DFT results

## K3TlNp2S6 [C2/m]
r2SCAN+rVV10 results
closest Np–S contact distance: 2.54 Å
closest K–S contact distance: 3.04 Å
closest Tl–S contact distance: 3.09 Å

## Zr3TaC4 [Cmmm]
r2SCAN results
closest Ta–C contact distance: 2.27 Å
closest Zr–C contact distance: 2.32 Å

## RbNbBr6 [F-43m]
r2SCAN+rVV10 results
closest Nb–Br contact distance: 2.53 Å
closest Rb–Br contact distance: 3.68 Å

## CrTiO4 [P21/c]
r2SCAN+U results
closest Cr–O contact distance: 1.89 Å
closest Ti–O contact distance: 1.94 Å

## BaLa2Se3 [P-3m1]
r2SCAN+rVV10 results
closest La–Se contact distance: 3.04 Å
closest Ba–Se contact distance: 3.24 Å

## ScNiAs2 [I4/mmm]
r2SCAN results
closest Ni–As contact distance: 2.39 Å
NN As–As separation: 2.65 Å
closest Sc–As contact distance: 2.81 Å

## KAuTe [Pmma]
r2SCAN+rVV10 results
closest Au–Te contact distance: 2.63 Å
closest K–Au contact distance: 3.50 Å

## Mg2PtSi2 [P4/mbm]
r2SCAN results
NN Si–Si separation: 2.35 Å
closest Pt–Si contact distance: 2.42 Å
closest Mg–Si contact distance: 2.74 Å

## KLuGe2O6 [C2/c]
r2SCAN results
closest Ge–O contact distance: 1.72 Å
closest Lu–O contact distance: 2.14 Å
closest K–O contact distance: 2.72 Å

## NaLiYCl5 [C2/c]
r2SCAN+rVV10 results
closest Li–Cl contact distance: 2.32 Å
closest Y–Cl contact distance: 2.62 Å
closest Na–Cl contact distance: 2.73 Å

## Ba2Ti13O22 [P21]
r2SCAN+U results
closest Ti–O contact distance: 1.91 Å
closest Ba–O contact distance: 2.79 Å

## Ni2In-type MnCoSi [P63/mmc]
r2SCAN results
closest Co–Si contact distance: 2.27 Å
NN Mn–Mn separation: 2.60 Å

## SrPtAl2Ge [I4mm]
r2SCAN results
closest Pt–Al contact distance: 2.49 Å
closest Pt–Ge contact distance: 2.63 Å
closest Sr–Ge contact distance: 3.19 Å

## BeGeAsP [I212121]
r2SCAN results
closest Be–P contact distance: 2.19 Å
closest Be–As contact distance: 2.25 Å
closest Ge–P contact distance: 2.35 Å

## BaCa3Pt [Pm-3m]
r2SCAN results
closest Ca–Pt contact distance: 2.88 Å
closest Ba–Ca contact distance: 4.07 Å

## C13H9Cu2IN4 [P21/m]
r2SCAN+rVV10 results
closest C–H contact distance: 1.08 Å
closest C–N contact distance: 1.34 Å
NN N–N separation: 1.36 Å
NN C–C separation: 1.39 Å
closest Cu–N contact distance: 1.89 Å
closest Cu–I contact distance: 2.74 Å